crystal	case	method	remark	quadrupole coupling C_Q of ¹⁷O [MHz]
melt-quenched amorphous InGaZnO4 (quench rate 270 K/ps)	O atom (bonded to 1 In, 1 Ga and 1 Zn; 2.64 Å from the defect) at an O vacancy holding one H (charge +1; as H on metal; the missing O was bonded to 2 In, 1 Ga and 1 Zn; nearest metals Ga at 1.8 Å, In at 2.2 Å, In at 2.3 Å, Zn at 2.4 Å and In at 3.6 Å)	LAK on r²SCAN geometries	such values missed their lab check; a learned potential made the glass	4.56